Calculated properties

## CoPb2 (I4/mcm)
HSE06 results
lowest zone-center optical phonon frequency (negative if imaginary): 62.77 cm-1

## Nb4Mn (I4/m), +2% equibiaxial strain in (001)
PBEsol results
lowest zone-center optical phonon frequency (negative if imaginary): 152.0 cm-1

## Z-phase TaCrN, +0.75% equibiaxial strain in (001)
HSE06 results
lowest zone-center optical phonon frequency (negative if imaginary): 111.8 cm-1

## SrCaPt3Zn (R3m)
HSE06 results
lowest zone-center optical phonon frequency (negative if imaginary): 81.18 cm-1

## ZrTaSi (I4/mmm), [001]–[100] shear strain: +3%
HSE12 results
lowest zone-center optical phonon frequency (negative if imaginary): 137.5 cm-1

## AgZnVO4 (I-4), -0.8% biaxial strain in the (100) plane
HISS results
lowest zone-center optical phonon frequency (negative if imaginary): 68.55 cm-1

## La4Ti3O12 (R-3), +0.75% biaxial strain in the (0001) plane
r2SCAN results
lowest zone-center optical phonon frequency (negative if imaginary): 87.62 cm-1
average high-frequency dielectric constant: 5.495
n∞ (orientational average): 2.344
extraordinary minus ordinary refractive index: -0.161

## Sc4CSeS2 (P2/m)
PET-MAD-S 1.6 (machine-learned potential) results
lowest zone-center optical phonon frequency (negative if imaginary): 131.7 cm-1

## Li2Bi2O2SSe (P4mm)
rVV10 results
lowest zone-center optical phonon frequency (negative if imaginary): 41.61 cm-1

## Ti5S2Se6Te2 (P3m1), +2% biaxial strain in the (0001) plane
r2SCAN+rVV10 results
lowest zone-center optical phonon frequency (negative if imaginary): 15.81 cm-1

## Y3Sc2Al2N7 (R-3m)
PBEsol results
lowest zone-center optical phonon frequency (negative if imaginary): 74.78 cm-1

## Na2GeN2 (I4/mmm), -0.75% biaxial strain in the (100) plane
SOGGA results
lowest zone-center optical phonon frequency (negative if imaginary): 93.94 cm-1